Calculations on H3PO4 attack on a Si(OSiH3)(OH)2-OSiH3 cluster representing SiO2 with Si–O bond rupture in aqueous medium (associative pathway, 2 additional explicit waters, etchant concentration 1 mol/L) with LC-ωPBE-D3(BJ)/SMD//B3LYP-D4 (remark: this method missed its lab check; the change with temperature is unreliable) yield a log10 of the per-bond transition state theory rate in s⁻¹ at 80 °C in 1 M etchant of 1.9 and a log10 of the per-bond transition state theory rate in s⁻¹ at 160 °C in 1 M etchant of 1.9.

Calculations on Si-C bond cleavage of the SiF3-C6H5 cluster by molecular HF in aqueous solution (pristine or plasma-exposed low-k film model) (associative pathway, 3 additional explicit waters, etchant concentration 1 mol/L) with LC-ωPBE-D3(BJ)/SMD//B3LYP-D4 (remark: this method missed its lab check; the change with temperature is unreliable) yield a log10 of the per-bond transition state theory rate in s⁻¹ at 80 °C in 1 M etchant of -5.5.

Calculations on Si–Si bond rupture on H₂O attack in aqueous medium (silicon represented by the cluster Si(OH)3–SiF3) (microsolvated by 3 additional waters, in pure water, associative channel) with PBE0-D3(BJ)/SMD//B3LYP-D4 (remark: this method missed its lab check; the change with temperature is unreliable) yield a base-10 logarithm of the per-bond Eyring rate (s⁻¹) in neat water at 80 °C of 3.0 and a base-10 logarithm of the per-bond Eyring rate (s⁻¹) in neat water at 160 °C of 3.3.